Crystal	Symmetry	Case	Method	Remark	Result
clean monoclinic HfO<sub>2</sub>(001) surface	-	C atom (in C6H15O3Si; bonded to 2 H, O and C; C-O 1.45 Å, C-C 1.51 Å; one of 2 alike) of reacted Si(OEt)4 (split into C6H15O3Si (on Hf and O) and C2H5O (on Hf)), surface concentration Γ = 0.95 nm⁻²	r2SCAN ΔSCF on r2SCAN+rVV10 geometries	not checked against measurements; the surface is metastable, as it has a lower form; other products may be lower	C 1s CLS relative to the free Si(OEt)4 molecule, C bound to 2 H, O and C 0.69 eV; initial-state part of the C 1s shift (relative to C bonded to 2 H, O and C in gaseous Si(OEt)4) 1.71 eV; final-state (screening) part of the C 1s shift (relative to C bonded to 2 H, O and C in gaseous Si(OEt)4) -1.02 eV
an extra Rh atom in amorphous Hf2Si2O5N2	-	charge +2, Fermi level at mid-gap, mean over cells' lowest sites	DD-PBE0 on r2SCAN geometries	not checked against measurements; a learned potential made the glass	solution energy relative to a free rhodium atom -2.35 eV
HfSiO4	I41/amd	N on O's site next to P on Si's site, charge 0, Cs symmetry, local vibrational mode: the highest of 2, mainly a stretch of P-N	PBEsol at r2SCAN's lattice	its lab check passed, but had no case like this	harmonic frequency 1184 1/cm
surface reaction Si<sub>3</sub>H<sub>8</sub>* → SiH<sub>3</sub>SiHSiH<sub>3</sub>* + H* over CoSi(100) (Co/Si termination) at an iPr-amd coverage of 1.3 per nm²	-	1.56 nm² cell, iPr-amd: N,N'-diisopropylacetamidinate	rev-vdW-DF2	this method missed its lab check on clean surfaces' barriers; the clean surface's cell may differ in width; the clean surface's value is doubtful	transition-state energy relative to that on the clean surface, both referenced to the gas phase 0.23 eV
reaction Ir(EtCp)* + O* → Ir(cyclo[C(CH2CH2)CHCHCHCH])* + OH* on Ir(100)	-	-	harmonic transition-state theory on RPBE//rev-vdW-DF2	an adsorbate's ring lies on the surface, and has nearly left its metal	log10 of the reverse rate constant in s⁻¹ at 300 °C, per site at unit coverages 3.5
initially bare ZrN(100), after adsorbing 19.1 Cl per nm²	-	0.84 nm² cell	rev-vdW-DF2//r2SCAN+rVV10	a rebuilt layer, which a real surface needn't reach; its electronic state is in doubt; the slab may be too thin	work function Φ 4.63 eV; Φ(modified) − Φ(unmodified) 1.91 eV
LaF<sub>3</sub> (0001)	-	ligand transfer F* + Al(CH3)3 → CH3* + AlF(CH3)2, which hands CH3 to a top La atom (originally bonded to 9 F; already with 1 CH3 in place of as many F), surface area of 1.33 nm² per cell	rev-vdW-DF2//r2SCAN+rVV10	not checked against measurements	adsorption energy E<sub>ads</sub> prior to reaction, with negative values for exothermic adsorption -1.21 eV; reaction energy from the separated reactants to the adsorbed products, before desorption 0.03 eV
the reaction CH3CH2I* → CH3CHI* + H* on Ru(0001) precovered with 0.6 cymene per nm²	-	1.59 nm² cell, cymene: p-cymene	harmonic transition-state theory on RPBE//rev-vdW-DF2	only an estimate, as no saddle converged; further bonds break past the saddle	log10 k<sub>f</sub>(200 °C) in s⁻¹ -3.6; log10 k<sub>f</sub>(300 °C) in s⁻¹ -0.7; log10 k<sub>f</sub>(400 °C) in s⁻¹ 1.4